Simulation summary

1. Mg3Be2SiON4 (P3m1): r2SCAN modulus of elasticity in shear 177 GPa, modulus of elasticity 414 GPa
2. ZnCoO2 (P-4m2): r2SCAN+U calculated minimum direct energy gap 1.45 eV
3. Bi3SbTe6 (R-3m): r2SCAN+rVV10 formation energy from the elements -0.2 eV/atom
4. perovskite ScVO3, double counting: following, bands: r2scan, kelvin: 600: r2SCAN+DMFT at 600 K, paramagnetic maximum persistent local moment μ_loc (one Cartesian component, paramagnetic DMFT) 1.91 μ_B
5. SrZr2VN5 (I4/mcm): r2SCAN volume per atom 12 Å³/atom
6. SrVN2 (P4/nmm): r2SCAN formation energy from the elements -1.3 eV/atom
7. TlCuF6 (Fm-3m), (210) surface: r2SCAN (remark: may be polar) specific surface energy 0.6 J/m^2
8. TiTa2AgZnSn2Ge (P4/m): r2SCAN volume per atom 18 Å³/atom